Computed values

formula & symmetry & system & theory & remark & result \\
\hline
Pb4S2SeTe & Cm & - & GGA-PBE & doubtful & theoretical widest DOS gap near the Fermi level E$_{F}$ 0.590 eV; theoretical occupied-unoccupied gap 0.590 eV \\
Pd3Cu & I4/mmm & neutral Pd-on-Cu antisite, 32-atom cell, Pd-rich & LDA & doubtful: it includes the strain energy of another functional's geometry & formation energy E$_{f}$ -0.01 eV \\